First-principles data

When the reaction N-H* + MoOF4 → N-MoOF3* + HF at a full inhibitor layer of acetylacetone (enol) (bound by Hacac + NH2* → C5H7O2* + NH3; 3.4 per nm²) on NH<sub>2</sub>/NH-terminated amorphous Si<sub>3</sub>N<sub>4</sub> (4.3 NH<sub>2</sub>/nm², 4.3 NH/nm²) (1.16 nm² surface unit cell, gas-phase pressure of 10 Pa) is calculated with transition-state theory on optB88-vdW//r2SCAN+rVV10 (remark: not checked against measurements; its edge-sharing tetrahedra may be unusually reactive; one patch of a glass that a learned potential made; the slab has a lower form; with estimated vibrations), the activation energy from the local Arrhenius slope for gaseous product desorption at 400 °C is 0.18 eV and the base-10 logarithm of the product desorption rate constant in s⁻¹ at 400 °C is 12.9.
When the band of the scissor of SiH2 bonded to Cl and Si (one mode per cell) at the reacting site after the step SiH2Cl2(g) → SiH2Cl* + Cl* (at the two atoms of one dimer (bare Si and bare Si)) on (001) face of silicon (2×1 structure, rest of the surface covered with H) (2.4 nm² per periodic cell) is calculated with rev-vdW-DF2 (remark: not checked against measurements; the product may have lower forms), the IR intensity per cell with the field normal to the surface is 9.9 km/mol.
When an ordered monolayer of the alcohol C4H10O (R-OH → RO* + H*, R = butyl, H* on a surface anion) on TiO<sub>2</sub>(101) (anatase, clean surface) (5.17 molecules/nm², 2 per cell) is calculated with rev-vdW-DF2 (remark: this kind of calculation missed its lab check; protons moved, so the layer isn't quite the equation's product), the z<sub>max</sub>(molecules) − z<sub>max</sub>(uncoated surface), excluding H atoms is 5.7 Å.
We ran PBE0-D3(BJ)/SMD//B3LYP-D4 with no outer waters on the aqueous conversion of [SrF(OH)(H2O)6] (distorted dodecahedral, singlet) to [SrF(OH)(H2O)5] (capped trigonal prismatic, singlet) (balanced by liquid water) (remark: not checked against measurements) and found that its Gibbs energy change under standard-state conditions at 25 °C is 0.7 kJ mol⁻¹.
We ran r2SCAN with half a core hole on an O atom (neighbours Zn at 1.92 Å (which has 4 O), In at 2.09 Å (4 O), In at 2.45 Å (6 O), In at 2.48 Å (5 O); 2.73 Å from the defect) at an O vacancy (charge +2; the missing O was bonded to 2 In and 1 Zn; nearest metals In at 2.2 Å, Zn at 2.3 Å, In at 2.4 Å, Ga at 3.2 Å and In at 3.5 Å) in amorphous InGaZnO4 of low density (4.75 g/cm³) (1 eV broadening, energy scale calibrated to ZnO's measured peak) (remark: not checked against measurements; a learned potential made the glass; includes a lasting rearrangement of the glass) and found that its O K-edge absorption cross section at the 1st of 4 peaks is 1.02 Mb, its O K-edge XANES peak height (absolute cross section, 2nd of 4 peaks) is 0.71 Mb, its σ<sub>peak</sub> (O K-edge XAS, peak 3 of 4) is 0.88 Mb and its photoabsorption cross-section σ at O K-edge peak 4 of 4 is 0.51 Mb.
When the reaction C2H5* → C2H4* + H* on N/Ti-terminated TiN(100) is calculated with optB88-vdW//rev-vdW-DF2 (remark: the same calculation in rev-vdW-DF2 missed its lab check), the transition-state energy relative to the adsorbed reactant is 1.21 eV.
When a surface Ti atom (bonded to 8 Si, and to O of the adsorbate; level with the adsorbate-free surface's top heavy atom) beside intact adsorbed MeOH on bare (001) surface of C54-TiSi<sub>2</sub> (0.64 nm⁻² coverage) is calculated with r2SCAN ΔSCF on r2SCAN+rVV10 geometries (remark: its lab check passed, but had no case like this; the thin slab distorts; the surface is metastable, as it has a lower form), the ΔBE(Ti 2p3/2) vs. the substrate peak is 0.67 eV, the Ti 2p3/2 core-level shift excluding final-state screening, relative to the same line of the substrate is 1.03 eV and the final-state contribution to the Ti 2p3/2 core-level shift relative to the substrate peak is -0.36 eV.
When Cu<sub>2</sub>TlSe<sub>2</sub> (I4/mmm, tetragonal) (relaxed using the r2SCAN functional) is calculated with DFT-r2SCAN, the resistivity–mean free path product for transport along a, constant-λ approximation is 17.2 ×10⁻¹⁶ Ω m², the ρ₀λ product along c (constant mean free path approximation) is 62.0 ×10⁻¹⁶ Ω m² and the ratio λ/⟨σ⟩ of mean free path to direction-averaged conductivity (constant λ) is 22.7 ×10⁻¹⁶ Ω m².
When an O atom (bonded to 2 In and 2 Zn; 2.87 Å from the defect) at an O vacancy holding one H (charge -1; as H on metal; the missing O was bonded to 1 In and 3 Zn; nearest metals Zn at 1.8 Å, Zn at 2.1 Å, In at 2.2 Å, Zn at 2.4 Å and Zn at 3.3 Å) in amorphous In-Zn oxide (In:Zn = 1:1) is calculated with DFT-r2SCAN (remark: such values missed their lab check; a learned potential made the glass; it may ionize in a larger cell; metals trap two of the electrons, and in HSE06 such forms are almost never as stable as charge +1), the ¹⁷O quadrupolar coupling constant C_Q is 4.34 MHz and the asymmetry parameter η of the electric field gradient tensor is 0.33.
When the initial uptake of Hf(NO3)4 after the inhibitor acetic acid (100 Pa; a layer with a one-molecule gap in each cell wherever it stays) on bare W(110) versus amorphous Si3N4 with 4.3 NH2 and 4.3 NH per nm² (precursor at 10 Pa) is calculated with transition-state theory on rev-vdW-DF2//r2SCAN+rVV10 (no better than guessing on published processes) (remark: this method missed its lab check on sticking probabilities; first steps on ideal surfaces, not a film's selectivity; one patch of a glass that a learned potential made; the limits are for a further step that takes 1 s or no time; the slab has a lower form; this approach missed its lab check on selectivity; uptake on W(110) is rough), the lower bound on the base-10 logarithm of the uptake rate on W(110) relative to Si<sub>3</sub>N<sub>4</sub> at 350 °C is 7.6 and the upper bound for the uptake rate on W(110) relative to that on Si<sub>3</sub>N<sub>4</sub>, as log10, at 350 °C is 9.0.
When gaseous Co(O2CH)2 (name: bis(formato)cobalt) is calculated with r2SCAN-D4//ωB97X-D3(BJ), the electronic energy of the doublet relative to the quartet is 0.26 eV.
When the reaction P-O + HF → P-F + H-O of one molecule with one P-O bond in borophosphosilicate glass with three B and two P to 14 Si (modelled as Si28B6P4O75) (at one 1.56 Å bond picked as typical, with the attacked P bonded to 4 O, and the leaving O to 1 P and 1 Si at an angle of 134° to the bond) is calculated with transition-state theory on r2SCAN+rVV10 (remark: not checked against measurements; the glass is a bond-switching model; may be several orders of magnitude too high; the highest of 2 saddles; the H passes by way of another atom; a higher saddle may lie on the way; no tunnelling or back reaction), the log10 rate coefficient (s⁻¹, molecule already at the bond, 25 °C) is -10.3 and the base-10 logarithm of the per-bond reaction rate in s⁻¹ under equilibrium with the gas phase (p = 1 bar, T = 25 °C) is -10.3.
We ran B3LYP-D4/C-PCM with no outer waters on the aqueous [ZrF<sub>2</sub>(OH)<sub>2</sub>(H<sub>2</sub>O)<sub>2</sub>] complex (singlet state, distorted octahedral geometry) and found that its length of the O–H bond to the most positive H atom is 0.971 Å, its E<sub>ZPE</sub> is 195.4 kJ mol⁻¹ and its zirconium coordination number (CN) is 6.
When a W<sub>B</sub> center in c-BN (+1 charge state with 2 unpaired e⁻) is calculated with DFT-HSE06 (remark: from a small supercell, whose images affect the defect strongly), the separation between the tungsten atom and each of its 4 nearest nitrogen atoms is 1.86 Å and the W–N stretching force constant for the 4 nearest N neighbors is 31.8 eV/Å².
When a H<sub>i</sub> center in HfO<sub>2</sub> (Pca2<sub>1</sub>, orthorhombic) (charge +1, C1 symmetry, local vibrational mode: the highest of 3, mainly a stretch of O-H) is calculated with HSE06 at r2SCAN's lattice, the harmonic vibrational frequency is 3640 1/cm.
When one H atom captured in an O vacancy in a-InGaZnO_x (In:Ga:Zn = 2:3:1) (H attached to Ga at a distance of 1.54 Å, q = 0, no O closer to H than the one at 2.64 Å) is calculated with DFT-r2SCAN (remark: a learned potential made the glass), the net charge on H by Bader partitioning is -0.34 e.
When the reaction CHCCHC* → 2 CHC* on Ru(10-11) is calculated with harmonic transition-state theory on rev-vdW-DF2 (remark: this method missed its lab check on barriers), the log10(k<sub>1</sub>/s⁻¹), forward step, T = 200 °C is 4.5, the log10(k<sub>1</sub>/s⁻¹), forward step, T = 300 °C is 6.1, the log10(k<sub>1</sub>/s⁻¹), forward step, T = 400 °C is 7.3 and the log10 of the backward rate constant in site⁻¹ s⁻¹ at 300 °C and unit coverages is 2.4.
When a Ga atom (bonded to 4 O; 3.66 Å from the defect) at an O vacancy holding two H (charge 0; as two H on metals; the missing O was bonded to 1 In and 2 Ga; nearest metals Ga at 1.9 Å, Ga at 2.0 Å, In at 2.2 Å, In at 3.2 Å and Ga at 3.2 Å) in amorphous indium gallium oxide with an atomic In:Ga ratio of 1:1 is calculated with HSE06 on r2SCAN geometries (remark: such values missed their lab check; a learned potential made the glass), the ⁷¹Ga quadrupole coupling C_Q (eQV_zz/h) is -9.5 MHz.
We ran rev-vdW-DF2 on BF3 adsorbed on bare W(110) (coverage 0.88 per nm², intact) (remark: the same calculation in r2SCAN+rVV10 missed its lab check) and found that its electronic adsorption energy ΔE<sub>ads</sub>, exothermic negative is -0.64 eV.
When the intermediate that forms when the F⁻ ion cleaves the Y–O bond of an aqueous Y(OH)F(H<sub>2</sub>O)-OY(OH)<sub>2</sub>(H<sub>2</sub>O) cluster representing Y<sub>2</sub>O<sub>3</sub> (3 further explicit waters, etchant at 1 mol/L, a path on which the metal first binds the new group; at this point: with the bond whole and a new group other than water on the metal) is calculated with B3LYP-D4/C-PCM, the internuclear distance of the scissile Y–O bond to the leaving group is 2.314 Å.
We ran DFT-HSE06 on a P<sub>N</sub> center in α-GaN (energetically preferred configuration in each charge state) (remark: not checked against measurements) and found that its change in charged-state formation energy at E<sub>F</sub> = VBM, q = +1, hydrostatic ΔV/V = -1.5% is 273 meV, its change in charged-state formation energy at E<sub>F</sub> = VBM, q = +1, hydrostatic ΔV/V = +1.5% is -266 meV, its formation energy at -2% (001) biaxial strain relative to the unstrained crystal, charge state +1, Fermi level at the valence band maximum is 517 meV, its formation energy at +2% (001) biaxial strain relative to the unstrained crystal, charge state +1, Fermi level at the valence band maximum is -376 meV, its change in defect formation energy at -1% strain under uniaxial stress along [100] for charge state +1, most favorable orientation, Fermi level at the VBM is 75 meV and its change in defect formation energy at +1% strain under uniaxial stress along [100] for charge state +1, most favorable orientation, Fermi level at the VBM is -88 meV.
When one H atom captured in an O vacancy in a-InGaZnO_x (In:Ga:Zn = 2:1:3) (average over sites, Fermi energy at the conduction band bottom, with respect to ½O<sub>2</sub> and ½H<sub>2</sub>) is calculated with DFT-HSE06 (remark: a learned potential made the glass; not checked against measurements; some of its traps are shallow in r2SCAN, and may ionise in a larger cell), the ΔE<sub>f</sub> (charge -1) is 4.49 eV.
When the gas-phase dissociative ionization e⁻ + ZnMe(hmds) → Zn(hmds) + CH3⁺ + 2 e⁻ (hmds: bis(trimethylsilyl)amido) is calculated with PBE0-D3(BJ)//ωB97X-D3(BJ) (remark: not checked against measurements), the thermodynamic threshold energy at 0 K is 13.17 eV.
We ran DFT-r2SCAN on threefold-coordinated Ge atom bonded to two Ge and one O, close to the GeO<sub>2</sub>/Ge(001) interface (0.9 Å into the Ge from interface 1, total charge 0, reaction: Ge-H → H in one of that atom's back bonds) (remark: one path at one site in one model; not checked against measurements) and found that its activation barrier in the forward direction is 1.29 eV, its activation energy of the reverse reaction is 0.57 eV and its reaction energy is 0.72 eV.